{"formula": "beryllium solute at the Σ3[1-10](111) symmetrical tilt grain boundary in body-centered cubic molybdenum", "case": "best interstitial site found, one segregated atom per 0.69 nm² of boundary plane", "xc": "DFT-r2SCAN", "remark": "this method missed its lab check", "dopant or impurity segregation energy, bulk Mo substitutional site as zero (negative if trapped) [eV]": -1.39}